Simulation summary

Rh₃NiCo₄Ru₄ [Fmm2, no. 42] by PBEsol -> net magnetic moment μ 0.52 Bohr magnetons per atom
MnMg₃O₄ [I4/mmm, no. 139] by r2SCAN+rVV10 (remark: not the ground state) -> net magnetic moment μ 0.62 Bohr magnetons per atom
InCoTiHf [P4mm, no. 99], (110) slab, 8.4 Å thick by r2SCAN (remark: doubtful) -> net magnetic moment μ 0.04 Bohr magnetons per atom
Co₃Mn₂Ge [P3̄m1, no. 164], (101̄0) slab, 10.4 Å thick by r2SCAN -> net magnetic moment μ 1.66 Bohr magnetons per atom